[optB86b-vdW on r²SCAN geometries] tantalum carbide (TaC) (Fm-3m), iron at an interstitial site (Fe_i) (remark: not checked against measurements): dissolution energy of Fe, referenced to bulk Fe = 5.12 eV
[RPBE on rescaled r²SCAN geometries] PtAl2 (Fm-3m), interstitial B, most stable site, B takes a site of Pt and pushes that atom out, B next to 8 Al, host Pt displaced off the lattice sites, B taken from α-rhombohedral B (remark: not checked against measurements; the lowest interstitial has a host atom off its site, which may take a high barrier to reach; in the undisturbed crystal it would dissolve less, bind to vacancies much more strongly and perhaps move faster): heat of solution without zero-point correction = 1.50 eV
[optB86b-vdW on r²SCAN geometries] niobium nitride (NbN) (P-6m2), zirconium on the niobium site (ZrNb), rich limits set by the pure elements or spontaneous vacancies, ignoring other compounds (remark: not checked against measurements): solution energy of Zr under Nb-rich conditions, relative to bulk Zr = -0.35 eV, solution energy of Zr under N-rich conditions, relative to bulk Zr = -3.02 eV
[RPBE on r²SCAN geometries] Hf (P6_3/mmc), palladium at an interstitial site (Pd_i) (remark: not checked against measurements): dissolution energy of Pd, referenced to bulk Pd = 1.72 eV
[RPBE on rescaled r²SCAN geometries] molybdenum silicide (Mo3Si) (Pm-3n), Cl bound to the Mo vacancy, Cl next to 6 Mo and 3 Si, including the vacancy's formation, Cl taken from Cl2 gas, removed Mo referred to the pure element (remark: not checked against measurements): heat of solution without zero-point correction = 4.14 eV, heat of solution with the ZPE correction calculated in r2SCAN = 4.17 eV
[PBEsol on r²SCAN geometries] an extra Mg atom in amorphous La2O3, charge +2, Fermi level at mid-gap, mean over cells' lowest sites (remark: not checked against measurements; a learned potential made the glass; the glass settled further in some cells; this method may prefer other sites): E_sol (ref. bulk Mg) = -3.44 eV, solution energy relative to a free Mg atom = -5.15 eV
[PBEsol on r²SCAN geometries] tantalum nitride (TaN) (P-6m2), rhenium on the tantalum site (ReTa), rich limits set by the pure elements or spontaneous vacancies, ignoring other compounds (remark: not checked against measurements): solution energy of Re under Ta-rich conditions, relative to bulk Re = 3.18 eV, solution energy of Re under N-rich conditions, relative to bulk Re = 0.51 eV
[r²SCAN+rVV10 on r²SCAN geometries] extra Sr atom in phosphosilicate glass with one P to eight Si, charge 0, mean over cells' lowest sites (remark: not checked against measurements; the glass is a bond-switching model): E_sol (ref. bulk Sr) = -2.63 eV, solution energy relative to a free Sr atom = -4.60 eV